First-principles data

formula  symmetry  case  method  remark  E_vac − E_F [eV]
aluminum  -  (0001) slab, approximately 14 Å thick, with In on the outermost Al sites  r²SCAN  -  3.81
Fe2CoNi3(11-20) slab  P-3m1  d_slab = 7.4 Å  HSE06  doubtful: the cells may be in different spin or electronic states, so their differences needn't come from the stated change  4.06
Y8Zn2In(1 1 0) slab  C2/m  d_slab = 14.4 Å  GGA-PBEsol  -  2.96
Ba3Pd7In2  C2/m  (100) surface, 9.4 Å film  r2SCAN-L  -  3.18
Pd3Zn2Al2  R-3m  (0001) surface, 13.6 Å film  mTASK  -  3.86
Y3ScIn4(1 1 0) slab  P4/mmm  d_slab = 12.9 Å  rMS-RPBEl  -  3.51
CuP4  -  (010) slab, approximately 7 Å thick, with Sb on the outermost P sites  HSE06  -  4.42
LiYCu2P2(10-10) slab  P-3m1  d_slab = 6.8 Å  r2SCAN+rVV10  -  4.53
HfNb2CN2  I4mm  (110) surface, 6.7 Å film  rev-vdW-DF2  -  3.35
CaLa4Ag5(1 1 0) slab  P4/mmm  d_slab = 7.8 Å  GGA-PBEsol  -  2.99
NbSn2(1 0 0) slab  I4/mmm  d_slab = 7.3 Å  HSE06  -  4.31
Hf2Pt2S3Se5  -  Br substituting for S (site 1 of 3) in a sheet, 1 in 9  HSE06  doubtful  4.86